cubic TaVMn2 intermetallic (space group No. 225), (111) facet, non-spin-polarized | r²SCAN | surface energy per unit area: 3.75 J/m2
tetragonal thallium zinc gold telluride TlZn2AuTe4 (space group No. 121) | r²SCAN | mean atomic volume: 31.5 Å³/atom